DFT results

* MoO2Cl2/TiN(100) adsorption system with a bare substrate, coverage 0.86 per nm², intact: vdW-DF2 shortest bond from adsorbate O to surface Ti 1.96 Å
* EtOH adsorbed on bare anatase TiO2(101), coverage 0.86 per nm², intact: r²SCAN+rVV10 shortest bond from adsorbate O to surface Ti 2.21 Å, largest change in C-O bond length on adsorption 0.028 Å, largest change in O-H bond length on adsorption 0.011 Å
* acetone adsorbed on bare C54-TiSi2(001), coverage 0.64 per nm², intact: r²SCAN+rVV10 (remark: the thin slab distorts; the surface is metastable, as it has a lower form) shortest bond from adsorbate O to surface Ti 2.22 Å, shortest bond from adsorbate H to surface Ti 2.15 Å, shortest bond from adsorbate C to surface Si 2.00 Å, shortest bond from adsorbate O to surface Si 1.80 Å, largest change in C-O bond length on adsorption 0.259 Å, largest change in C-H bond length on adsorption 0.023 Å